r2SCAN predicts that V5In (Cmmm) has a V_zz at the In nucleus of 8.62 ×10²¹ V/m², an In quadrupolar asymmetry parameter η_Q of 0.74, a magnitude of the In quadrupole coupling constant of 161 MHz and a highest ν_NQR(In) of 25.6 MHz.
r2SCAN predicts that AuGeSi (Amm2) has a V_zz at the Ge nucleus of 11.9 ×10²¹ V/m², a Ge quadrupolar asymmetry parameter η_Q of 0.23, a magnitude of the Ge quadrupole coupling constant of 56.4 MHz, a highest ν_NQR(Ge) of 9.36 MHz, a V_zz at the Si nucleus of 3.37 ×10²¹ V/m² and a Si quadrupolar asymmetry parameter η_Q of 0.10.
r2SCAN gives La2Cu2AsO2S (P4mm) a V_zz at the S nucleus of -4.03 ×10²¹ V/m², a S quadrupolar asymmetry parameter η_Q of 0.00, a magnitude of the S quadrupole coupling constant of 6.77 MHz and a highest ν_NQR(S) of 3.38 MHz.
r2SCAN predicts that VCo2Pd (R-3m) has a V_zz at the Co nucleus of -1.73 ×10²¹ V/m², a Co quadrupolar asymmetry parameter η_Q of 0.15, a magnitude of the Co quadrupole coupling constant of 17.6 MHz, a highest ν_NQR(Co) of 3.76 MHz, a V_zz at the Pd nucleus of -6.03 ×10²¹ V/m² and a Pd quadrupolar asymmetry parameter η_Q of 0.42.
r2SCAN predicts that Cs3Rb4Au5O2 (Immm) has a V_zz at the Rb nucleus of -6.43 ×10²¹ V/m², a Rb quadrupolar asymmetry parameter η_Q of 0.39, a magnitude of the Rb quadrupole coupling constant of 20.8 MHz, a highest ν_NQR(Rb) of 10.7 MHz, a V_zz at the O nucleus of 10.7 ×10²¹ V/m² and an O quadrupolar asymmetry parameter η_Q of 0.18.
r2SCAN predicts that BaCu2H4 (Cc) has a V_zz at the Ba nucleus of 9.64 ×10²¹ V/m², a Ba quadrupolar asymmetry parameter η_Q of 0.29, a magnitude of the Ba quadrupole coupling constant of 55.0 MHz and a highest ν_NQR(Ba) of 27.9 MHz.
r2SCAN predicts that LaGaO2S (P4mm) has a V_zz at the La nucleus of 2.88 ×10²¹ V/m², a La quadrupolar asymmetry parameter η_Q of 0.00, a magnitude of the La quadrupole coupling constant of 14.3 MHz, a highest ν_NQR(La) of 3.07 MHz, a V_zz at the Ga nucleus of 0.28 ×10²¹ V/m² and a Ga quadrupolar asymmetry parameter η_Q of 0.00.
r2SCAN predicts that Fe3Ru (P4/mmm) has a V_zz at the Ru nucleus of -4.62 ×10²¹ V/m², a Ru quadrupolar asymmetry parameter η_Q of 0.00, a magnitude of the Ru quadrupole coupling constant of 51.4 MHz and a highest ν_NQR(Ru) of 15.4 MHz.
r2SCAN+U gives Ba2Cu2CmNbO8 (P4/mmm) a V_zz at the Ba nucleus of 3.54 ×10²¹ V/m², a Ba quadrupolar asymmetry parameter η_Q of 0.00, a magnitude of the Ba quadrupole coupling constant of 20.2 MHz, a highest ν_NQR(Ba) of 10.1 MHz, a V_zz at the Cu nucleus of -12.6 ×10²¹ V/m² and a Cu quadrupolar asymmetry parameter η_Q of 0.01.
r2SCAN predicts that Mg5IrAg (P4/mmm) has a V_zz at the Ag nucleus of 8.43 ×10²¹ V/m² and an Ag quadrupolar asymmetry parameter η_Q of 0.00.
r2SCAN gives Ca2Pd2Au (C2/c) a V_zz at the Ca nucleus of 1.35 ×10²¹ V/m², a Ca quadrupolar asymmetry parameter η_Q of 0.33, a magnitude of the Ca quadrupole coupling constant of 1.34 MHz, a highest ν_NQR(Ca) of 0.283 MHz, a V_zz at the Pd nucleus of 12.8 ×10²¹ V/m² and a Pd quadrupolar asymmetry parameter η_Q of 0.60.
r2SCAN predicts that Sc2RhCuGa4 (Amm2) has a V_zz at the Rh nucleus of 4.30 ×10²¹ V/m², a Rh quadrupolar asymmetry parameter η_Q of 0.23, a V_zz at the Cu nucleus of 2.72 ×10²¹ V/m², a Cu quadrupolar asymmetry parameter η_Q of 0.25, a magnitude of the Cu quadrupole coupling constant of 14.5 MHz and a highest ν_NQR(Cu) of 7.30 MHz.
r2SCAN+U predicts that MgV2O4 (Pbcm) has a V_zz at the Mg nucleus of 1.90 ×10²¹ V/m², a Mg quadrupolar asymmetry parameter η_Q of 0.62, a magnitude of the Mg quadrupole coupling constant of 9.15 MHz, a highest ν_NQR(Mg) of 2.58 MHz, a V_zz at the V nucleus of -6.31 ×10²¹ V/m² and a V quadrupolar asymmetry parameter η_Q of 0.33.
r2SCAN gives Ti3MoIn2 (Cmmm) a V_zz at the Mo nucleus of 4.58 ×10²¹ V/m², a Mo quadrupolar asymmetry parameter η_Q of 0.67, a magnitude of the Mo quadrupole coupling constant of 2.44 MHz and a highest ν_NQR(Mo) of 0.681 MHz.
r2SCAN predicts that Ni7SbAs2 (I4/mmm) has a V_zz at the Sb nucleus of -3.16 ×10²¹ V/m², a Sb quadrupolar asymmetry parameter η_Q of 0.00, a magnitude of the Sb quadrupole coupling constant of 41.5 MHz, a highest ν_NQR(Sb) of 12.5 MHz, a V_zz at the As nucleus of 3.29 ×10²¹ V/m² and an As quadrupolar asymmetry parameter η_Q of 0.00.
r2SCAN+rVV10 gives Cs3Sn4Cl12 (Im-3m) a V_zz at the Cl nucleus of 13.9 ×10²¹ V/m², a Cl quadrupolar asymmetry parameter η_Q of 0.09, a magnitude of the Cl quadrupole coupling constant of 27.4 MHz and a highest ν_NQR(Cl) of 13.7 MHz.
r2SCAN+rVV10 gives Na2PtBr5 (Cmcm) a V_zz at the Na nucleus of 0.80 ×10²¹ V/m², a Na quadrupolar asymmetry parameter η_Q of 0.10, a magnitude of the Na quadrupole coupling constant of 2.01 MHz and a highest ν_NQR(Na) of 1.01 MHz.
r2SCAN+rVV10 predicts that YBiO2Br2 (P4mm) has a V_zz at the Y nucleus of 7.17 ×10²¹ V/m², an Y quadrupolar asymmetry parameter η_Q of 0.00, a V_zz at the Bi nucleus of -12.5 ×10²¹ V/m², a Bi quadrupolar asymmetry parameter η_Q of 0.00, a magnitude of the Bi quadrupole coupling constant of 128 MHz and a highest ν_NQR(Bi) of 21.3 MHz.
r2SCAN predicts that ordered LaCuGe0.5Si0.5 (P-6m2) has a V_zz at the La nucleus of -3.58 ×10²¹ V/m², a La quadrupolar asymmetry parameter η_Q of 0.00, a magnitude of the La quadrupole coupling constant of 17.8 MHz, a highest ν_NQR(La) of 3.82 MHz, a V_zz at the Ge nucleus of -2.16 ×10²¹ V/m² and a Ge quadrupolar asymmetry parameter η_Q of 0.00.
r2SCAN predicts that Lu2O2S (lutetium oxysulfide) (P-3m1) has a V_zz at the Lu nucleus of 3.26 ×10²¹ V/m², a Lu quadrupolar asymmetry parameter η_Q of 0.00, a magnitude of the Lu quadrupole coupling constant of 275 MHz, a highest ν_NQR(Lu) of 59.0 MHz, a V_zz at the O nucleus of -1.71 ×10²¹ V/m² and an O quadrupolar asymmetry parameter η_Q of 0.00.
r2SCAN gives BaFeGe2 (C2/m) a V_zz at the Ba nucleus of -2.27 ×10²¹ V/m², a Ba quadrupolar asymmetry parameter η_Q of 0.99, a magnitude of the Ba quadrupole coupling constant of 13.0 MHz, a highest ν_NQR(Ba) of 7.47 MHz, a V_zz at the Fe nucleus of 3.74 ×10²¹ V/m² and a Fe quadrupolar asymmetry parameter η_Q of 0.73.
r2SCAN predicts that VRhIrGa (I-4m2) has a V_zz at the V nucleus of 4.27 ×10²¹ V/m², a V quadrupolar asymmetry parameter η_Q of 0.01, a magnitude of the V quadrupole coupling constant of 5.37 MHz, a highest ν_NQR(V) of 1.15 MHz, a V_zz at the Rh nucleus of 3.27 ×10²¹ V/m² and a Rh quadrupolar asymmetry parameter η_Q of 0.01.
r2SCAN gives Y2CoRuGa (Imm2) a V_zz at the Y nucleus of -7.29 ×10²¹ V/m², an Y quadrupolar asymmetry parameter η_Q of 0.95, a V_zz at the Co nucleus of -1.90 ×10²¹ V/m², a Co quadrupolar asymmetry parameter η_Q of 0.31, a magnitude of the Co quadrupole coupling constant of 19.3 MHz and a highest ν_NQR(Co) of 4.09 MHz.
r2SCAN+rVV10 gives K3TlPo2 (Ibam) a V_zz at the Tl nucleus of -6.08 ×10²¹ V/m², a Tl quadrupolar asymmetry parameter η_Q of 0.51, a V_zz at the Po nucleus of 25.3 ×10²¹ V/m² and a Po quadrupolar asymmetry parameter η_Q of 0.74.